First-principles data

Compound  Symmetry  System  Functional  Remark  ¹⁴N nuclear quadrupole coupling constant [MHz]  Voronoi spin population of the atom [electrons]
wurtzite AlN  P63mc  Ca_Al-H_i, charge -1, spin 1/2, about Cs symmetry, nucleus: N with 4 Al at 1.90 to 1.94 Å, 2.29 Å from the atom with the most spin  r2SCAN on HSE06 geometries  this charge is never the stable one  0.15  0.061